Calculated properties

PBEsol run on Cl diffusion along the Σ7 (321)[-111] symmetric tilt grain boundary in bcc Mo (remark: the same calculation in r2SCAN missed its lab check) finished: substitutional Cl energy relative to the most stable Cl site there = 0.29 eV, energy of the Cl–vacancy pair on the Mo lattice sites above the Cl ground-state configuration there = 0.96 eV, Cl interstitial(cy) energy relative to the Cl ground-state configuration there = 0.00 eV
r2SCAN+rVV10 run on polar Pca2₁ orthorhombic ZrO2, 0% biaxially strained (101) film, homogeneous polarization reversal, O ions traversing the metal planes, Pbcm path (remark: not checked against measurements) finished: activation barrier for ferroelectric switching = 135.2 meV per formula unit, switched charge density along c divided by two (P_s) = 66.4 μC/cm2, out-of-plane spontaneous polarisation = 47.8 μC/cm2
r²SCAN run on amorphous indium gallium zinc oxide with an atomic ratio of In:Ga:Zn = 2:1:2, O atom (bonded to 2 In, 1 Ga and 1 Zn; 2.77 Å from the defect) at an O vacancy with one H 2.9 Å away (charge -1; as H on metal; the missing O was bonded to 2 Ga and 1 Zn; the metals nearest to the vacant site are In at 2.1 Å, In at 2.1 Å, Zn at 2.2 Å, Zn at 3.3 Å and Ga at 3.4 Å) (remark: not checked against measurements; a learned potential made the glass; it may ionize in a larger cell; metals trap two of the electrons, and in HSE06 such forms are almost never as stable as charge +1; includes a lasting rearrangement of the glass; without the cell's charged background, about 0.2 eV higher per unit of positive charge; with the core hole its sign may differ) finished: initial-state O 1s binding energy relative to the average for oxygen in the defect-free film = -0.10 eV, defect-induced initial-state shift in the O 1s binding energy of the same atom = 0.32 eV
PBEsol on r2SCAN geometries run on zirconium nitride ZrN (space group Fm-3m), Cd diffusing by the vacancy mechanism, occupying the Zr lattice site, associated with a missing Zr atom (remark: the same calculation in r2SCAN missed its lab check) finished: activation energy of diffusion at a fixed vacancy concentration = 4.04 eV
rev-vdW-DF2 run on In_5 cluster on β-Si3N4(10-10) with 4.5 NH2 and 4.5 NH groups per nm², lowest-lying isomer found, unreacted with the support (remark: the same calculation in r2SCAN+rVV10 missed its lab check) finished: average adatom–adatom binding energy per atom of the cluster, isolated-adatom reference (positive = attractive) = 0.83 eV, E_bind per atom, free-atom reference (positive = stable) = 1.62 eV, fragmentation energy, N → 3 + 2 atoms, both fragments adsorbed = 1.56 eV
r2SCAN-D4/SMD//B3LYP-D4 run on HF + GeF2(OH)(GeH3) reaction yielding GeH4 + GeF3(OH) in water, un-ionized molecules at 1 M in pure water, without explicit solvation (remark: checked against only a few measurements; the continuum hydrates HF too weakly) finished: ΔG of reaction (25 °C) = 3.8 kJ/mol
r2SCAN + T-matrix and Boltzmann transport run on 4H-SiC (space group P6_3mc), Ti_i center, 4H, Q = +2, 2 unpaired e⁻, carrier–phonon scattering omitted, trace/3 of the tensor (remark: this method missed its lab check on dopants that give free carriers; the defect's scattering is probably a little low; leaves out scattering by the defect's spin or reorientation) finished: critical defect concentration for a 10% drop in κ_L at 300 K = 6.2e+18 per cm³, critical defect concentration for a 50% drop in κ_L at 300 K = 1e+20 per cm³
RPBE at r2SCAN's lattice run on theta-Al2O3 (space group C2/m), Si on Al's site next to a vacancy of O, charge 0, at a 3-fold site of O, C1 symmetry finished: mean separation of the defect's silicon atom from 3 neighbouring oxygen atoms = 1.736 angstrom
transition-state theory with Eckart tunneling on PBE0-D3(BJ)//ωB97X-D3(BJ) run on gas-phase oxidative addition Cu(hfac) + N2H4 → Cu(hfac)(NH2)2, hfac: hexafluoroacetylacetonate (remark: the same calculation in ωB97M-V missed its lab check on rates; spin-contaminated; may be far slower at low pressure; the pair may be trapped as a complex) finished: log₁₀ of the second-order rate constant (cm³ molecule⁻¹ s⁻¹) in the infinite-pressure limit at 100 °C = -17.1, log₁₀ of the second-order rate constant (cm³ molecule⁻¹ s⁻¹) in the infinite-pressure limit at 200 °C = -16.6, log₁₀ of the second-order rate constant (cm³ molecule⁻¹ s⁻¹) in the infinite-pressure limit at 300 °C = -16.2, log₁₀ of the second-order rate constant (cm³ molecule⁻¹ s⁻¹) in the infinite-pressure limit at 400 °C = -15.8
r2SCAN ΔSCF on HSE06 geometries run on pseudomorphic Ge on Si(001), Ge atom (bonded to 2 Si at 2.41 to 2.57 Å and 2 Ge at 2.44 Å; 4.2 Å from the defect's centre; 0.6 Å into the Ge from the interface) at interstitial H (charge -1; 1.9 Å into the Si from the interface) in a stack (remark: atoms' shifts narrowly missed their lab check; one small model of the interface) finished: Ge 2p BE shift (zero at the mean line inside defect-free Ge) = -0.63 eV
RPBE ΔSCF on r2SCAN+rVV10 geometries run on adsorbate-free W(110), Zn atom (bonded to 2 C, and to 4 W of the surface) of intact adsorbed ZnEt2, at a coverage of 0.88/nm² (remark: not checked against measurements; at best metastable, as a reacted form is lower) finished: work-function-corrected Zn 2p3/2 core-level shift relative to Zn bonded to 2 C in gaseous ZnEt2 (adsorbate-free surface Φ added) = -2.43 eV
r²SCAN run on amorphous indium gallium zinc oxide with an atomic ratio of In:Ga:Zn = 2:1:3, Zn atom (bonded to 4 O; 2.31 Å from the defect) at an O vacancy holding two H (charge +2; as one H on metal and a hydroxyl; the missing O was bonded to 4 In; nearest metals In at 2.2 Å, In at 2.2 Å, In at 2.5 Å, Zn at 3.0 Å and In at 3.1 Å) (remark: not checked against measurements; a learned potential made the glass; includes a lasting rearrangement of the glass; without the cell's charged background, about 0.2 eV higher per unit of positive charge; with the core hole its sign may differ) finished: initial-state Zn 1s binding energy relative to the average for zinc in the defect-free film = -0.04 eV, defect-induced initial-state shift in the Zn 1s binding energy of the same atom = 0.04 eV
r2SCAN+rVV10 run on fluorinated bixbyite In2O3(111) surface (3.4 bridging F/nm²), C atom (in C5H7O2; bonded to H and 2 C) of reacted acetylacetone (enol) (split into C5H7O2 (on In) and H (on O)), at a coverage of 0.56/nm² (remark: other products may be lower) finished: d(C–H) = 1.08 angstrom, d_min(C–C) = 1.39 angstrom, largest bond length d(C–C) = 1.40 angstrom, height z (z = 0 at the top heavy atom of the adsorbate-free surface) = 2.1 angstrom
TASK run on interstitial H near the interface of Al2SiO5 on GaN(0001), 3.3 Å into the amorphous Al2SiO5 from interface 2, the N face, (000-1), of GaN against Al2SiO5, bonded to 1 O at charge +1, bonded to 2 Al at charge -1 (remark: one site in one model; includes a wider rearrangement of the stack; not converged with the cell's size; the same calculation in HSE06 missed its lab check) finished: defect transition level (+1/-1) above E_V of GaN = 2.34 eV
r2SCAN+rVV10//rev-vdW-DF2 run on CH3 adsorbed on Si-terminated PtSi(011) (axes b < a < c) precovered with 5.1 F per nm², 1.58 nm² cell (remark: the same calculation in rev-vdW-DF2 missed its lab check on clean surfaces; the surface itself rearranges; the layer rearranges into a higher form than its reference, and a lower one may exist) finished: adsorption energy E_ads (negative = bound) = -2.07 eV, adsorption energy penalty vs. the clean surface (positive = weaker binding) = 1.01 eV
G0W0@ωB97X-D3(BJ)//ωB97X-D3(BJ) run on gaseous W(CO)4, name: tetracarbonyltungsten (remark: not checked against measurements) finished: binding energy of occupied level 1, counted from the highest, with levels of like energy grouped = 8.1 eV, binding energy of occupied level 2, counted from the highest, with levels of like energy grouped = 8.3 eV, binding energy of occupied level 3, counted from the highest, with levels of like energy grouped = 13.9 eV, binding energy of occupied level 4, counted from the highest, with levels of like energy grouped = 14.3 eV, binding energy of occupied level 5, counted from the highest, with levels of like energy grouped = 14.7 eV, binding energy of occupied level 6, counted from the highest, with levels of like energy grouped = 15.1 eV
r²SCAN run on additional potassium atom in the amorphous Y2O3 matrix, total charge +1, E_F halfway between the band edges, sample mean over cells with the metal at each cell's lowest-energy site (remark: not checked against measurements; a learned potential made the glass; the glass settled further in some cells) finished: solution energy relative to bulk K = -0.28 eV, E_sol (ref. free K atom) = -1.12 eV
optB86b-vdW on r2SCAN geometries run on Ti3SiC2 (space group P63/mmc), Pt migration by the vacancy mechanism, on Si's site, paired with a vacancy of Si (remark: the same calculation in r2SCAN missed its lab check; diffusion in real samples may be far faster) finished: Q with thermal equilibrium vacancies (relative to bulk Si) = 2.97 eV
RPBE//rev-vdW-DF2 run on MoCl5/Mo3Si(110) (Si termination, CH3 precoverage 5.9 nm⁻²), slab area 1.35 × 10⁻¹⁴ cm² per cell (remark: the same calculation in rev-vdW-DF2 missed its lab check on clean surfaces; the layer rearranges into a higher form than its reference, and a lower one may exist) finished: adsorption energy E_ads (negative = bound) = 0.91 eV
HSE06 (partly with r2SCAN force constants) + T-matrix run on monoclinic HfO2 (space group P2_1/c), Ni_Hf center, charge state -2, 2 unpaired electrons (remark: not checked against measurements; the defect's scattering is probably a little low; a charged defect's resonance can depend on the cell's size; leaves out scattering by the defect's spin or reorientation; the host's anharmonic force constants fit less well than usual) finished: ν_res, lowest resonant scattering frequency of phonons, sharp or broad, from phase shifts = 4.3 THz
HSE06 on r2SCAN geometries run on amorphous indium gallium oxide with an atomic In:Ga ratio of 1:5, O atom (bonded to 1 In and 2 Ga; 3.36 Å from the defect) at interstitial H (charge -1; as a hydroxyl; nearest metals Ga at 2.5 Å, Ga at 2.5 Å, Ga at 2.6 Å, Ga at 2.6 Å and Ga at 2.9 Å) (remark: such values missed their lab check; a learned potential made the glass; metals trap two of the electrons, and in HSE06 such forms are almost never as stable as charge +1; includes a lasting rearrangement of the glass) finished: oxygen-17 quadrupolar coupling C_Q = 5.03 MHz
transition-state theory with Eckart tunneling on PW6B95-D3(BJ)//ωB97X-D3(BJ) run on protolytic elimination of HCl from Ta(CH3)3(OH)Cl + H2O to form Ta(CH3)3(OH)2 in the gas phase (remark: the same calculation in ωB97M-V missed its lab check on rates) finished: log₁₀ of the second-order rate constant (cm³ molecule⁻¹ s⁻¹) in the infinite-pressure limit at 100 °C = -18.5, log₁₀ of the second-order rate constant (cm³ molecule⁻¹ s⁻¹) in the infinite-pressure limit at 200 °C = -17.4, log₁₀ of the second-order rate constant (cm³ molecule⁻¹ s⁻¹) in the infinite-pressure limit at 300 °C = -16.6, log₁₀ of the second-order rate constant (cm³ molecule⁻¹ s⁻¹) in the infinite-pressure limit at 400 °C = -16.0
r2SCAN with semicore states run on amorphous indium gallium zinc oxide with an atomic ratio of In:Ga:Zn = 1:4:1, O atom (bonded to 1 In and 2 Ga at 1.83 to 2.20 Å), quenched, defect-free, sample ID 3 (remark: such values missed their lab check; a learned potential made the glass) finished: oxygen-17 quadrupolar coupling C_Q = 5.88 MHz
optB88-vdW on rev-vdW-DF2 geometries run on pristine NiAl(110), ordered monolayer of the carboxylic acid C8H8O2 (R-COOH → RCOO* + ½ H2, R = benzyl), Γ = 4.33 molecules nm⁻², 2/cell (remark: this kind of calculation missed its lab check; such changes were mostly too negative; noisy by about 0.05 eV) finished: overlayer-induced change in work function ΔW = -1.60 eV
optB86b-vdW on r2SCAN geometries run on ruthenium silicide RuSi (space group Pm-3m), Ge_Ru center (remark: not checked against measurements; may not be converged with the cell's size) finished: Ge impurity formation energy, referenced to bulk Ge and bulk Ru = 4.66 eV
PBEsol ΔSCF on r2SCAN geometries run on HfZrO4 (space group Pc), Ta on Hf's site next to a vacancy of O, polar orthorhombic phase, Hf and Zr in alternate (001) planes, charge -1, on the O site with 2 Hf at 2.12 to 2.24 Å and 2 Zr at 2.15 to 2.26 Å, atom: O with 1 Ta at 1.96 Å and 2 Zr at 2.08 to 2.14 Å, 2.0 Å from the defect (remark: such values missed their lab check) finished: ΔE_B(O 1s) relative to the same site in the perfect lattice = 0.38 eV, O 1s binding energy minus its site-averaged value in the defect-free lattice = 0.16 eV
RPBE//r2SCAN+rVV10 run on α-cristobalite SiO2(101) slab terminated by 4.9 single Si–OH groups per nm² of surface, etch step (*O)3SiF + H2O(g) → (*O)2SiF(OH) + *OH (H2O breaking the Si-O back bond; biaxially strained by -2%), simulation box with 1.57 nm² in-plane area (remark: r2SCAN+rVV10 missed its lab check on barriers; a higher saddle may lie on the way) finished: energy barrier from the adsorbed reactants to the transition state = 1.92 eV, energy of the transition state with respect to the infinitely separated reactants = 1.56 eV, backward activation energy E_a,b = 1.17 eV
HSE06 on r2SCAN+rVV10 geometries run on GaN, layered hexagonal, buckling suppressed by constraint, cation-site dopants Sr (4.17%) and Hf (4.17%), zero external stress, random alloy modelled by one Ga44Sr2Hf2N48 SQS (remark: not checked against measurements) finished: ΔE relative to wurtzite = 431.5 meV per formula unit
LAK on r2SCAN geometries run on amorphous indium gallium zinc oxide with an atomic ratio of In:Ga:Zn = 10:1:1, O atom (bonded to 3 In at 2.07 to 2.19 Å), quenched, defect-free, sample ID 5 (remark: such values missed their lab check; a learned potential made the glass) finished: oxygen-17 quadrupolar coupling C_Q = 4.69 MHz
HSE06 run on CH on S's site in free-standing monolayer GaS (remark: not checked against measurements) finished: formation energy when neutral (from graphite, H2 gas and α-S) = 3.25 eV
transition-state theory on rev-vdW-DF2//r2SCAN+rVV10 run on unpassivated clean InSb(110) surface, reaction PH3(g) → PH2* + H* (dissociative adsorption; PH2 goes to the In atom and H to the Sb atom) at two bonded surface atoms (bare In and bare Sb), slab model with a 1.80 nm² lateral cell (remark: r2SCAN+rVV10 missed its lab check on barriers) finished: common logarithm of the barrier-crossing frequency per free site, in s⁻¹, from the gas at 1 Torr and 300 °C = -5.4, common logarithm of the barrier-crossing frequency per free site, in s⁻¹, from the gas at 1 Torr and 400 °C = -4.2, common logarithm of the barrier-crossing frequency per free site, in s⁻¹, from the gas at 1 Torr and 500 °C = -3.3, lg(k/s⁻¹), adsorbed state → TS, at 300 °C = 0.2, lg(k/s⁻¹), adsorbed state → TS, at 400 °C = 2.0, lg(k/s⁻¹), adsorbed state → TS, at 500 °C = 3.3
PBEsol + harmonic transition-state theory on rescaled r2SCAN geometries and vibrations run on iridium oxide IrO2 (space group P4_2/mnm), diffusion of interstitial P, along [001], the fastest diffusion direction (remark: not checked against measurements; one saddle of the network is mostly a move of host atoms, with an assumed prefactor; most of the impurity would be trapped at vacancies, so a measured diffusivity would be lower; reaching this path from the most stable site may cost more) finished: base-10 logarithm of the diffusivity D (m²/s) at 100 °C = -26.5, base-10 logarithm of the diffusivity D (m²/s) at 400 °C = -17.5, base-10 logarithm of the diffusivity D (m²/s) at 800 °C = -13.3, diffusion E_a (local Arrhenius slope, 400 °C) = 1.50 eV, log10 D_0 (D_0 in m²/s, T = 400 °C) = -6.2